Simulation summary

* clean Ru(0001) compared with amorphous HfO<sub>2</sub> with an OH density of 6.7 nm⁻², initial uptake of (cyclopentadienyl)tris(dimethylamido)hafnium after the inhibitor 3-hexyne (100 Pa; a full layer wherever it stays), gas-phase precursor at a pressure of 10 Pa: transition-state theory on r²SCAN+rVV10 (no better than guessing on published processes) (remark: this method missed its lab check on sticking probabilities; first steps on ideal surfaces, not a film's selectivity; one patch of a glass that a learned potential made; this approach missed its lab check on selectivity; uptake on Ru(0001) is rough) log10 of the uptake rate ratio of Ru(0001) to HfO<sub>2</sub> at 150 °C -21.4, log10 of the uptake rate ratio of Ru(0001) to HfO<sub>2</sub> at 250 °C -19.4, log10 of the uptake rate ratio of Ru(0001) to HfO<sub>2</sub> at 350 °C -18.0